DFT results

With r2SCAN+rVV10, we obtain for the reaction C2H4(g) → C2H4* (addition to dangling bonds; one C atom bonds to each site) at the two atoms of one dimer (bare Si and bare Si) on otherwise H-covered Si(001)-2×1 (2.36 nm² cell) a ZPE shift of the forward reaction barrier, from the adsorbed state of -0.01 eV, a zero-point energy correction to the transition-state energy relative to the separated reactants of 0.05 eV, a zero-point vibrational contribution to ΔE_ads in the pre-reaction state of 0.06 eV and a difference in zero-point energy between the product and the separated reactants (product minus reactants) of 0.10 eV.